Computed values

formula; symmetry; case; theory; remark; result; measured
niobium boride Nb3B4; Immm; (100) in-plane biaxial strain of +2%, no out-of-plane cell relaxation; PET-OMat-S (machine-learned potential); -; "energy relative to the unstrained structure 15.43 meV atom⁻¹; ⟨σ∥⟩ (tension positive) 11.22 GPa"; -
strontium magnesium zinc fluoride SrMgZnF6; P312; biaxially strained by +1% in the (0001) plane; DFT-HSE06; -; computed Eg 7.71 eV; -
hafnium oxide HfO2; Pmn2_1; -; DFT-r2SCAN; -; computed Eg 4.34 eV; HfO2 (phase not stated): band gap = 6.0 eV (gate dielectric)
magnesium copper gallium selenide Mg2CuGaSe4; I-4; P = 6 GPa; DFT-r2SCAN; -; computed Eg^dir 1.885 eV; -
HfZrSnO6; P3m1; -; DFT-PBEsol; -; harmonic mean of the directional hole effective masses 0.972 mₑ; -
manganese aluminum germanide Mn6AlGe; P-6m2; -; DFT-r2SCAN; not the ground state; bulk modulus B0 56 GPa; -
yttrium scandium nitride YScN2; C2; -; MACE-MPA-0+D3(BJ) (machine-learned potential); -; ΔEf -1.95 eV atom⁻¹; -
intermetallic Hg5Al2; I4/mmm; P = 2.5 GPa; OFR2; -; "spectral reflectance at 589 nm 87.17 %; index of refraction at 589 nm 1.320; imaginary part of the refractive index at 589 nm 5.981; index of refraction at 193 nm 0.402; imaginary part of the refractive index at 193 nm 1.329"; -
NiSi2P3; Cm; Cm configuration; DFT (LDA); doubtful: it includes the strain energy of another functional's geometry; energy difference ΔE with respect to the Imm2 ordered configuration 45.00 meV atom⁻¹; -
barium zirconium tin oxide BaZrSn2O6; P4mm; -; r²SCANh; -; computed Eg 3.82 eV; -
Ti2Cl3Br3; Amm2; -; BEEF-vdW; -; median of the energy distribution of optical transitions 2.593 eV; -
intermetallic Ba3Au4In2; C2/m; under uniaxial strain of -1.6% in the [010] direction; PET-OMAD-S (machine-learned potential); -; mean atomic volume 28.1 Å3/atom; -
IrSbSe; P2_1/c; -; DFT-PBEsol; -; computed Eg 0.20 eV; -
intermetallic CoCu3Sn4; P-3m1; -; DFT-HSE06; -; computed Eg 0.00 eV; -
C6H18SSi2; C2/c; P = 4 GPa; r²SCAN+D3(BJ); doubtful; harmonic mean of the directional hole effective masses 3.100 mₑ; -
As2S3; Pnma; -; r²SCAN+D3(BJ); doubtful; harmonic mean of the directional hole effective masses 1.137 mₑ; -
Li2CdSTe; P3m1; (0001) in-plane biaxial strain of +4.5%, no out-of-plane cell relaxation; DFT-HSE06; -; "⟨dNN⟩ 2.680 angstrom; distance from cadmium to the closest atom in its first coordination shell 2.544 angstrom; maximum distance from Cd to its first-shell neighbors 2.838 angstrom"; -
intermetallic ZrIr; P4/mmm; -; DFT-PBEsol; -; bulk modulus B0 210 GPa; -
NiGeTe2; P4/nmm; -; r²SCAN+rVV10; -; ΔEf 0.09 eV atom⁻¹; -
intermetallic TiNiCu4Al2; Pmmm; -; DFT-PBEsol; without LO-TO splitting; ω_max(Γ) 406 cm-1; -
cobalt gold silicide Co2Au5Si; Pbam; -; DFT-r2SCAN; -; "D_calc 14.77 g/cm^3; ⟨dNN⟩ 2.530 angstrom; a-axis lattice constant 5.034 angstrom; lattice constant b 12.69 angstrom; c-axis length 3.980 angstrom; average distance from the Co site to its 12 nearest neighbors 2.768 angstrom"; -
W2CrSe4Te2; P3m1; -; PBEsol+DMFT; -; "max. long-lived d moment (PM state) 0.197 μB; maximum equal-time d-shell moment 2.132 μB"; -
MgTeMoO6; P2_12_12; biaxially strained by +1% in the (001) plane; DFT-HSE06; -; computed Eg^dir 4.289 eV; -
K4NaLiB2P4; Cm; P = 3 GPa; DFT-r2SCAN; -; mean atomic volume 23.3 Å3/atom; -